First-principles data

gaseous WO2(OH)2 | PBE0-D3(BJ) | smallest W-O interatomic distance, central atom to ligand: 1.698 Å | maximum W-O distance between the central atom and its ligands: 1.875 Å | IAO partial charge of the central W atom: 1.96 e | net Bader charge on the W center: 2.95 e